m-ZrO$_2$, Cl–Ga complex (Cl$_{\mathrm{O}}$–Ga$_{\mathrm{Zr}}$), charge -1, spin 1/2, on the O site with 3 Zr at a mean 2.09 Å, about C1 symmetry, nucleus: Zr with 7 O at 2.03 to 2.32 Å, 3.97 Å from the atom with the most spin by DD-PBE0 on HSE06 geometries (remark: hardly checked against measurements for such a metal; this charge is never the stable one; much of the isotropic part may be the PAW potential's error; the isotropic part is numerically unsure by about 3 MHz; the orbital term is left out, and may be large; the isotropic part lacks core polarization) => isotropic ⁹¹Zr HFCC 5.85 MHz